{"compound": "Al5 As4 In2 P3", "space_group": "R3m, rhombohedral", "system": "uniaxial strain ∥ [0001]: -4.5%", "method": "r²SCAN", "remark": "without LO-TO splitting", "highest Γ-point phonon frequency [1/cm]": 478}
{"compound": "AlGaNP", "space_group": "P1", "system": "+1.5% uniaxial strain along [100]", "method": "r²SCAN", "remark": "without LO-TO splitting", "highest Γ-point phonon frequency [1/cm]": 672}
{"compound": "full-Heusler MnPd2Sn", "method": "HSE06", "remark": "without LO-TO splitting", "highest Γ-point phonon frequency [1/cm]": 180}
{"compound": "Bi1 La1 O6 Zr1", "space_group": "P312, trigonal", "method": "SevenNet-l3i5 (machine-learned potential)", "remark": "without LO-TO splitting", "highest Γ-point phonon frequency [1/cm]": 599}
{"compound": "Sr2Ca2Bi2S", "space_group": "I4/mmm", "system": "-3% uniaxial strain along [001]", "method": "r²SCAN", "remark": "without LO-TO splitting", "highest Γ-point phonon frequency [1/cm]": 384}
{"compound": "Cd1 Cu2 S1 Sn1 Te3", "space_group": "Cm, monoclinic", "method": "r²SCAN", "remark": "without LO-TO splitting", "highest Γ-point phonon frequency [1/cm]": 288}
{"compound": "Pd1 Pt1 Rh1 Zr1", "space_group": "Pmmm, orthorhombic", "method": "r²SCAN", "remark": "without LO-TO splitting", "highest Γ-point phonon frequency [1/cm]": 203}
{"compound": "Ge1 Pt1 Ti1", "space_group": "P-6m2, hexagonal", "method": "SevenNet-l3i5 (machine-learned potential)", "remark": "without LO-TO splitting", "highest Γ-point phonon frequency [1/cm]": 235}
{"compound": "Bi1 Br6 Cs1 Na2", "space_group": "R3, rhombohedral", "system": "(0001)-plane biaxial strain: +1.2%", "method": "r²SCAN", "remark": "without LO-TO splitting", "highest Γ-point phonon frequency [1/cm]": 166}
{"compound": "Al4 As3 Sb1", "space_group": "Pmm2, orthorhombic", "system": "at p = 1.5 GPa", "method": "PBEsol", "remark": "without LO-TO splitting", "highest Γ-point phonon frequency [1/cm]": 378}
{"compound": "Na2PtSe2", "space_group": "Cmc21", "system": "-1.2% uniaxial strain along [010]", "method": "PET-MAD-S 1.6 (machine-learned potential)", "remark": "without LO-TO splitting", "highest Γ-point phonon frequency [1/cm]": 223}
{"compound": "Ta3B4", "space_group": "Immm", "method": "PET-OMat-S (machine-learned potential)", "remark": "without LO-TO splitting", "highest Γ-point phonon frequency [1/cm]": 775}
{"compound": "Al1 In1 Mg1 Te4", "space_group": "I-4, tetragonal", "system": "ε = +2% along [100], all other strain components zero", "method": "r²SCAN", "remark": "without LO-TO splitting", "highest Γ-point phonon frequency [1/cm]": 313}
{"compound": "PbSiC3", "space_group": "R-3m", "method": "r²SCAN+rVV10", "remark": "without LO-TO splitting", "highest Γ-point phonon frequency [1/cm]": 1550}
{"compound": "Al4 Cu2 Rh1", "space_group": "I4/mmm, tetragonal", "method": "PBEsol", "remark": "without LO-TO splitting", "highest Γ-point phonon frequency [1/cm]": 368}
{"compound": "Au1 Ni1 Pd1 Sn2", "space_group": "P3m1, trigonal", "method": "HSE06", "remark": "without LO-TO splitting", "highest Γ-point phonon frequency [1/cm]": 209}
{"compound": "Hf1 O9 Sr3 Ti2", "space_group": "P-3m1, trigonal", "method": "MACE-MPA-0 (machine-learned potential)", "remark": "without LO-TO splitting", "highest Γ-point phonon frequency [1/cm]": 827}
{"compound": "Sn2Ge3SeTe4", "space_group": "R3m", "system": "-0.8% biaxial strain in the (11-20) plane", "method": "rVV10", "remark": "without LO-TO splitting", "highest Γ-point phonon frequency [1/cm]": 163}
{"compound": "Hg1 Mg1 O2", "space_group": "R-3m, rhombohedral", "method": "r²SCAN+D3(BJ)", "remark": "without LO-TO splitting", "highest Γ-point phonon frequency [1/cm]": 690}
{"compound": "Cd1 Sc1 Zn1 Zr1", "space_group": "I4/mmm, tetragonal", "method": "r²SCAN", "remark": "without LO-TO splitting", "highest Γ-point phonon frequency [1/cm]": 249}
{"compound": "Ni3 Ti2", "space_group": "C2/m, monoclinic", "method": "SevenNet-l3i5 (machine-learned potential)", "remark": "without LO-TO splitting", "highest Γ-point phonon frequency [1/cm]": 290}
{"compound": "Al1 As1 N1 P1", "space_group": "P222_1, orthorhombic", "method": "PBEsol", "remark": "without LO-TO splitting", "highest Γ-point phonon frequency [1/cm]": 783}
{"compound": "Ge1 Ni6 Si2", "space_group": "P-62m, hexagonal", "method": "SevenNet-0 (machine-learned potential)", "remark": "without LO-TO splitting", "highest Γ-point phonon frequency [1/cm]": 349}
{"compound": "As1 S3 Zn1", "space_group": "C2/m, monoclinic", "system": "(001)-plane biaxial strain: +1%", "method": "PET-MAD-S 1.6+D3(BJ) (machine-learned potential)", "remark": "without LO-TO splitting", "highest Γ-point phonon frequency [1/cm]": 418}
{"compound": "Li2 Rb2 Se1 Te1", "space_group": "Imma, orthorhombic", "method": "PBEsol", "remark": "without LO-TO splitting", "highest Γ-point phonon frequency [1/cm]": 340}
{"compound": "L12 TiPd3", "system": "(111)-plane biaxial strain: +1.5%", "method": "HSE06", "remark": "without LO-TO splitting", "highest Γ-point phonon frequency [1/cm]": 216}
{"compound": "Cu1 Ni1 Sr1 Zn2", "space_group": "Cmcm, orthorhombic", "system": "with the lattice vectors of SrNiAuZn2", "method": "MACE-MPA-0 (machine-learned potential)", "remark": "without LO-TO splitting", "highest Γ-point phonon frequency [1/cm]": 163}
{"compound": "Hf3TaO", "space_group": "Pm-3m", "system": "+4.5% uniaxial strain along [110]", "method": "PBEsol", "remark": "without LO-TO splitting", "highest Γ-point phonon frequency [1/cm]": 546}
{"compound": "SiCl3", "space_group": "R-3", "system": "at 8 GPa", "method": "PET-OMAD-S+D3(BJ) (machine-learned potential)", "remark": "without LO-TO splitting", "highest Γ-point phonon frequency [1/cm]": 662}
{"compound": "Ga2InAsSb2", "space_group": "Imm2", "system": "+1.5% uniaxial strain along [001]", "method": "PBEsol", "remark": "without LO-TO splitting", "highest Γ-point phonon frequency [1/cm]": 225}
{"compound": "Ag1 Pt1 W1", "space_group": "P4/nmm, tetragonal", "method": "HSEsol", "remark": "without LO-TO splitting", "highest Γ-point phonon frequency [1/cm]": 229}
{"compound": "Ba2 Ge2 Rh1 Ru1", "space_group": "P-4m2, tetragonal", "method": "PET-OMat-S (machine-learned potential)", "remark": "without LO-TO splitting", "highest Γ-point phonon frequency [1/cm]": 247}